Q: What does RPBE ΔSCF on r²SCAN+rVV10 geometries give for a surface Co atom (bonded to 9 Co, and to Cl of the adsorbate; level with the adsorbate-free surface's top heavy atom; one of 3 alike) beside the adsorbed product of the step WCl5 → WCl4* + Cl* on clean Co(0001) (coverage 1.19 per nm²) (remark: its lab check passed, but had no case like this; the program warned about the relaxation's electronic state; its calibration, in a metal, may not carry over; the product may have lower forms; about the mean of a spin-split line)?
A: The core-level Co 2p3/2 binding energy (from the Fermi level, calibrated to one measured line) is 778.06 eV.

Task: estimate the RPBE ΔSCF on r²SCAN+rVV10 geometries result for a surface Co atom (bonded to 6 Si, and to Cl and W of the adsorbate; 0.5 Å below the adsorbate-free surface's top heavy atom) beside reacted WOCl4 (split into Cl2OW (on Co and Si), Cl (on Si) and Cl (on Co and Si)) on uncovered (111) face of CoSi2 with a terminal silicon–cobalt–silicon trilayer (coverage 0.91 per nm²) (remark: its lab check passed, but had no case like this; its calibration, in a metal, may not carry over; other products may be lower).
Answer: core-level Co 2p3/2 binding energy (from the Fermi level, calibrated to one measured line) 778.28 eV

Q: What does RPBE ΔSCF on r²SCAN+rVV10 geometries give for a Co atom (in C5H5Co; bonded to 5 C, and to 3 Pt of the surface) of the adsorbed product of the step Co(C5H5)(CO)* → Co(C5H5)* + CO* (earlier: CoCp(CO)2 dissociates at its bond to CO) on bare Pt(111) (coverage 0.94 per nm²) (remark: its lab check passed, but had no case like this; the program warned about the relaxation's electronic state; its calibration, in a metal, may not carry over; the product may have lower forms; less sure for a transition metal in a compound)?
A: The core-level Co 2p3/2 binding energy (from the Fermi level, calibrated to one measured line) is 778.39 eV.